ordered In3Se1.5S2.5 (#160), N(S) (site 1 of 3), 1 in 10 by DFT (r2SCAN) → lattice constant a 7.767 Å, lattice parameter c 19.79 Å, mean dopant–neighbour distance over the 4 closest atoms 2.255 Å, change in cell volume per atom -3.449 %
zinc metasilicate (#161) by hybrid DFT (HSE06) → lattice constant a 4.840 Å, lattice parameter c 12.35 Å, D_calc 5.624 g/cm3, mean NN distance 1.815 Å, average distance between Si and its 6 nearest neighbours 1.801 Å [measured: ZnSiO3 (amorphous): density = 3.86 g/cm³ (glass)]
Hf2Pt9Sc (#123), Y(Hf), 1 in 8 by DFT (r2SCAN) → lattice constant a 4.004 Å, lattice parameter c 12.01 Å, mean dopant–neighbour distance over the 12 closest atoms 2.879 Å, change in cell volume per atom 0.529 %
CaCl6Li2Mg (#146) by DFT (r2SCAN) → lattice constant a 6.479 Å, lattice parameter c 17.86 Å
rhabdophane-type lanthanum orthophosphate, Si(P), 1 in 6 by DFT (r2SCAN) → lattice constant a 7.250 Å, lattice parameter c 6.493 Å, mean dopant–neighbour distance over the 4 closest atoms 1.619 Å, change in cell volume per atom 0.774 %
cubic CaSiO3 perovskite (Pm-3m), Gd substituting for Ca, 1 in 8 by DFT (PBEsol) → lattice constant a 3.594 Å, mean dopant–neighbour distance over the 12 closest atoms 2.537 Å, change in cell volume per atom 1.991 %
AgK2Se4V (#70), Cl(Se), 1 in 16 by hybrid DFT (HSE06) (remark: doubtful: a label or description may not fit the structure that was computed) → lattice constant a 13.54 Å, b-axis length 6.156 Å, lattice parameter c 13.50 Å, mean dopant–neighbour distance over the 2 closest atoms 2.813 Å
Au2Ni3Sn2 (#166) by DFT (r2SCAN) → lattice constant a 4.320 Å, lattice parameter c 20.40 Å, D_calc 12.20 g/cm3, mean NN distance 2.585 Å, minimum interatomic distance 2.503 Å